First-principles data

PBEsol + Boltzmann transport with a constant relaxation time gives LiTi3S6 (space group P-3m1, No. 164) (crystal structure from r2SCAN) (remark: the same calculation in r2SCAN missed its lab check on Hall coefficients for a constant mean free path; without dispersion, so weakly bound layers or chains may lie too far apart; so anisotropic that a polycrystal's value can lie far from the mean; numerically unsure, as it hardly conducts in one direction) a 295 K ordinary Hall coeff. (low field, B along a, − for electrons, + for holes) of -11.7 ×10⁻¹⁰ m³/C, an ordinary Hall coefficient R0 in the low-field limit (T = 295 K, H ∥ c, negative for electrons) of -5.61 ×10⁻¹⁰ m³/C and an orientation-averaged normal Hall coefficient at 295 K (low field, negative for n-type conduction) of -9.67 ×10⁻¹⁰ m³/C. r²SCAN with spin–orbit coupling + Boltzmann transport with a constant mean free path gives L12 TaRh3 (crystal structure from r2SCAN) (remark: the same calculation in r2SCAN missed its lab check) a 295 K ordinary Hall coeff. (low field, − for electrons, + for holes) of 1.01 ×10⁻¹⁰ m³/C. PBEsol + Boltzmann transport with a constant mean free path gives PdAsS (space group P213, No. 198) (crystal structure from r2SCAN) (remark: the same calculation in r2SCAN missed its lab check; the mean Hall coefficient's sign depends on the scattering that is assumed) a 295 K ordinary Hall coeff. (low field, − for electrons, + for holes) of 4.59 ×10⁻¹⁰ m³/C. HSE06 + Boltzmann transport with a constant mean free path predicts that Zr3Ga5 (space group Cmcm, No. 63) (r²SCAN meta-GGA geometry, axes labelled c, a, b from longest to shortest) (remark: the same calculation in r2SCAN missed its lab check) has a 295 K ordinary Hall coeff. (low field, B along a, − for electrons, + for holes) of 8.84 ×10⁻¹⁰ m³/C, an ordinary Hall coefficient for B ∥ b and ωcτ ≪ 1 at 295 K (RH < 0 for electrons) of 5.14 ×10⁻¹⁰ m³/C, an ordinary Hall coefficient R0 in the low-field limit (T = 295 K, H ∥ c, negative for electrons) of 5.51 ×10⁻¹⁰ m³/C and an orientation-averaged normal Hall coefficient at 295 K (low field, negative for n-type conduction) of 6.50 ×10⁻¹⁰ m³/C. LAK + Boltzmann transport with a constant relaxation time gives CaAg2Ge2 (space group I4/mmm, No. 139) (crystal structure from r2SCAN) (remark: the same calculation in r2SCAN missed its lab check on Hall coefficients for a constant mean free path; the mean Hall coefficient's sign depends on the scattering that is assumed) a 295 K ordinary Hall coeff. (low field, B along a, − for electrons, + for holes) of -1.46 ×10⁻¹⁰ m³/C, an ordinary Hall coefficient R0 in the low-field limit (T = 295 K, H ∥ c, negative for electrons) of -0.470 ×10⁻¹⁰ m³/C and an orientation-averaged normal Hall coefficient at 295 K (low field, negative for n-type conduction) of -1.13 ×10⁻¹⁰ m³/C. LAK + Boltzmann transport with a constant relaxation time gives MnP-type PdGe (space group Pnma, No. 62) (r²SCAN meta-GGA geometry, axes labelled c, a, b from longest to shortest) (remark: the same calculation in r2SCAN missed its lab check on Hall coefficients for a constant mean free path; a component's sign depends on the scattering that is assumed) a 295 K ordinary Hall coeff. (low field, B along a, − for electrons, + for holes) of -0.123 ×10⁻¹⁰ m³/C, an ordinary Hall coefficient for B ∥ b and ωcτ ≪ 1 at 295 K (RH < 0 for electrons) of -2.86 ×10⁻¹⁰ m³/C, an ordinary Hall coefficient R0 in the low-field limit (T = 295 K, H ∥ c, negative for electrons) of 0.489 ×10⁻¹⁰ m³/C and an orientation-averaged normal Hall coefficient at 295 K (low field, negative for n-type conduction) of -0.831 ×10⁻¹⁰ m³/C. PBEsol + Boltzmann transport with a constant relaxation time predicts that Pt5SiSb (space group P4/mmm, No. 123) (crystal structure from r2SCAN) (remark: the same calculation in r2SCAN missed its lab check on Hall coefficients for a constant mean free path) has a 295 K ordinary Hall coeff. (low field, B along a, − for electrons, + for holes) of -3.09 ×10⁻¹⁰ m³/C, an ordinary Hall coefficient R0 in the low-field limit (T = 295 K, H ∥ c, negative for electrons) of 3.11 ×10⁻¹⁰ m³/C and an orientation-averaged normal Hall coefficient at 295 K (low field, negative for n-type conduction) of -1.03 ×10⁻¹⁰ m³/C. LAK + Boltzmann transport with a constant relaxation time gives Ca2Ni3Ge2 (space group Pmma, No. 51) (crystal structure from r²SCAN, cell edges b, c, a in order of increasing length) (remark: the same calculation in r2SCAN missed its lab check on Hall coefficients for a constant mean free path; so anisotropic that a polycrystal's value can lie far from the mean) a 295 K ordinary Hall coeff. (low field, B along a, − for electrons, + for holes) of -1.53 ×10⁻¹⁰ m³/C, an ordinary Hall coefficient for B ∥ b and ωcτ ≪ 1 at 295 K (RH < 0 for electrons) of 3.53 ×10⁻¹⁰ m³/C, an ordinary Hall coefficient R0 in the low-field limit (T = 295 K, H ∥ c, negative for electrons) of 3.98 ×10⁻¹⁰ m³/C and an orientation-averaged normal Hall coefficient at 295 K (low field, negative for n-type conduction) of 2.00 ×10⁻¹⁰ m³/C. LAK + Boltzmann transport with a constant relaxation time predicts that Y3Cu4Ge4 (space group Immm, No. 71) (r2SCAN-relaxed structure, a < b < c) (remark: the same calculation in r2SCAN missed its lab check on Hall coefficients for a constant mean free path; so anisotropic that a polycrystal's value can lie far from the mean) has a 295 K ordinary Hall coeff. (low field, B along a, − for electrons, + for holes) of 5.00 ×10⁻¹⁰ m³/C, an ordinary Hall coefficient for B ∥ b and ωcτ ≪ 1 at 295 K (RH < 0 for electrons) of 1.23 ×10⁻¹⁰ m³/C, an ordinary Hall coefficient R0 in the low-field limit (T = 295 K, H ∥ c, negative for electrons) of 9.41 ×10⁻¹⁰ m³/C and an orientation-averaged normal Hall coefficient at 295 K (low field, negative for n-type conduction) of 5.21 ×10⁻¹⁰ m³/C. LAK + Boltzmann transport with a constant relaxation time gives monoclinic Nb6C5 (relaxed using the r2SCAN functional, c the shortest axis and b the longest) (remark: the same calculation in r2SCAN missed its lab check on Hall coefficients for a constant mean free path) an orientation-averaged normal Hall coefficient at 295 K (low field, negative for n-type conduction) of -1.81 ×10⁻¹⁰ m³/C. LAK + Boltzmann transport with a constant relaxation time predicts that YRhIn (space group P-62m, No. 189) (crystal structure from r2SCAN) (remark: the same calculation in r2SCAN missed its lab check on Hall coefficients for a constant mean free path; so anisotropic that a polycrystal's value can lie far from the mean) has a 295 K ordinary Hall coeff. (low field, B along a, − for electrons, + for holes) of -1.31 ×10⁻¹⁰ m³/C, an ordinary Hall coefficient R0 in the low-field limit (T = 295 K, H ∥ c, negative for electrons) of -8.39 ×10⁻¹⁰ m³/C and an orientation-averaged normal Hall coefficient at 295 K (low field, negative for n-type conduction) of -3.67 ×10⁻¹⁰ m³/C. r²SCAN + Boltzmann transport with a constant mean free path predicts that La4As3 (space group I-43d, No. 220) (crystal structure from r2SCAN) (remark: this method missed its lab check; without dispersion, so weakly bound layers or chains may lie too far apart; the mean Hall coefficient's sign depends on the scattering that is assumed; the bands' parts of the mean Hall coefficient nearly cancel, so unequal scattering could change even its sign) has a 295 K ordinary Hall coeff. (low field, − for electrons, + for holes) of -1.20 ×10⁻¹⁰ m³/C. LAK + Boltzmann transport with a constant relaxation time predicts that Tl (space group Im-3m, No. 229) (crystal structure from r2SCAN) (remark: the same calculation in r2SCAN missed its lab check on Hall coefficients for a constant mean free path; the lattice has imaginary phonons at 295 K in one or more functionals) has a 295 K ordinary Hall coeff. (low field, − for electrons, + for holes) of -0.539 ×10⁻¹⁰ m³/C. HSE06 + Boltzmann transport with a constant relaxation time predicts that LuPtIn (space group P-62m, No. 189) (crystal structure from r2SCAN) (remark: the same calculation in r2SCAN missed its lab check on Hall coefficients for a constant mean free path; so anisotropic that a polycrystal's value can lie far from the mean) has a 295 K ordinary Hall coeff. (low field, B along a, − for electrons, + for holes) of 2.27 ×10⁻¹⁰ m³/C, an ordinary Hall coefficient R0 in the low-field limit (T = 295 K, H ∥ c, negative for electrons) of 11.8 ×10⁻¹⁰ m³/C and an orientation-averaged normal Hall coefficient at 295 K (low field, negative for n-type conduction) of 5.45 ×10⁻¹⁰ m³/C. PBEsol + Boltzmann transport with a constant relaxation time predicts that LaPdCd2 (space group Cmcm) (r2SCAN structure, axes a < c < b) (remark: the same calculation in r2SCAN missed its lab check on Hall coefficients for a constant mean free path; a component's sign depends on the scattering that is assumed; so anisotropic that a polycrystal's value can lie far from the mean) has a 295 K ordinary Hall coeff. (low field, B along a, − for electrons, + for holes) of -0.168 ×10⁻¹⁰ m³/C, an ordinary Hall coefficient for B ∥ b and ωcτ ≪ 1 at 295 K (RH < 0 for electrons) of 1.51 ×10⁻¹⁰ m³/C, an ordinary Hall coefficient R0 in the low-field limit (T = 295 K, H ∥ c, negative for electrons) of 2.15 ×10⁻¹⁰ m³/C and an orientation-averaged normal Hall coefficient at 295 K (low field, negative for n-type conduction) of 1.17 ×10⁻¹⁰ m³/C. HSE06 + Boltzmann transport with a constant mean free path gives ZrRhSn (space group P-62m, No. 189) (crystal structure from r2SCAN) (remark: the same calculation in r2SCAN missed its lab check; so anisotropic that a polycrystal's value can lie far from the mean; numerically unsure, as it hardly conducts in one direction) a 295 K ordinary Hall coeff. (low field, B along a, − for electrons, + for holes) of 16.8 ×10⁻¹⁰ m³/C, an ordinary Hall coefficient R0 in the low-field limit (T = 295 K, H ∥ c, negative for electrons) of 45.4 ×10⁻¹⁰ m³/C and an orientation-averaged normal Hall coefficient at 295 K (low field, negative for n-type conduction) of 26.3 ×10⁻¹⁰ m³/C.